Simulation summary

r2SCAN+rVV10 predicts that the reaction N-H* + TiCl4 → N-TiCl3* + HCl (first ligand exchange) on GaN(10-10), with one NH2 on each top Ga and one H on each top N (0.99 nm² cell) (remark: this method missed its lab check on barriers; a higher saddle may lie on the way) has a transition-state energy above the adsorbed reactants of 0.96 eV, an ETS relative to the separated reactants of -0.95 eV, a reverse activation barrier from an intermediate of 0.70 eV and an effective activation barrier E_eff (maximum height of any state above any preceding state, desorption included) of 1.23 eV. HSE06 ΔSCF on r2SCAN+rVV10 geometries gives a C atom (bonded to 3 H and B, and to Hf of the surface) of intact adsorbed BMe3 on hydroxylated monoclinic HfO2(-111) surface (2.3 terminal OH/nm², 2.3 bridging OH/nm²) (coverage 0.76 per nm²) (remark: its lab check passed, but had no case like this) a C 1s core ionization energy (relative to the vacuum level of the surface with no adsorbate, calibrated using one experimental peak) of 288.17 eV. ωB97M-V/C-PCM//B3LYP-D4 predicts that OH⁻ attack on a SiF3-N(CH3)SiH3 cluster representing SiCN with Si–N bond rupture in aqueous medium (3 further explicit waters, etchant at 1 mol/L, associative path) (remark: this method missed its lab check) has a product-complex free energy at 25 °C, referenced to the free reactants of -104.0 kJ mol⁻¹. DFT (r2SCAN) gives a Zn atom (bonded to 4 O; to 5 O without the defect; 3.76 Å from the defect) at interstitial H (charge -1; as H on metal; nearest metals Ga at 1.5 Å, Zn at 2.1 Å, Ga at 2.7 Å, Zn at 2.9 Å and Ga at 3.1 Å) in amorphous gallium zinc oxide with an atomic Ga:Zn ratio of 1:1 (remark: such values missed their lab check; a learned potential made the glass; usually not the lowest form at this charge; includes a lasting rearrangement of the glass) a C_Q (e²qQ/h) of ⁶⁷Zn of 43.4 MHz and an electric field gradient asymmetry parameter of 0.59. PBEsol on HSE06 geometries gives Sc on Hf's site in HfZrO4 (Pc) (polar orthorhombic phase, Hf and Zr in alternate (001) planes, charge +1, spin 1, about C1 symmetry, nucleus: Sc with 7 O at 2.08 to 2.25 Å, part of the defect, 2.15 Å from the atom with the most spin) (remark: a lower, rearranged state exists) a Voronoi spin population of the atom of -0.017 electrons. r2SCAN+rVV10 predicts that a bilayer of GaSe-type Ga2SeTe (Te-Ga-Ga-Se from the bottom) on GaSe-type Ga2SeTe (Se-Ga-Ga-Te from the bottom) in AbbA BccB stacking (sites lettered from the bottom, anions in capitals) (remark: not checked against measurements) has an E_VBM − E_vac (top-side vacuum, k at 0.19 of Γ→K) of -5.655 eV, a layer-resolved VBM weight (layer 1, numbered bottom to top) of 48 %, a layer-resolved VBM weight (layer 2, numbered bottom to top) of 52 %, a vacuum-aligned CBM at the Gamma point (top-side vacuum reference) of -4.136 eV, a proportion of the conduction-band-edge state localised in layer 1 from the bottom of 53 % and a proportion of the conduction-band-edge state localised in layer 2 from the bottom of 47 %. hybrid DFT (HSE06) predicts that an Er dopant on an In site in ordered In0.75Al0.25As (#215) (an ordered alloy) has a nearest-neighbour Er–As distance, charge state 0 of 2.74 Å and a displacement of Er from the lattice site in charge state 0 of 0.02 Å. harmonic transition-state theory on optB88-vdW//rev-vdW-DF2 predicts that HI decomposition (HI* → H* + I*) over F-modified Ru(0001) with 11.8 F adatoms per nm² (1.02 nm² cell) (remark: the same calculation in rev-vdW-DF2 missed its lab check on clean surfaces' barriers) has a log10 kf(200 °C) in s⁻¹ of 7.2, a log10 kf(300 °C) in s⁻¹ of 8.2, a log10 kf(400 °C) in s⁻¹ of 9.0 and a base-10 logarithm of the per-site reverse rate constant in s⁻¹ at 300 °C and unit coverages of 2.5.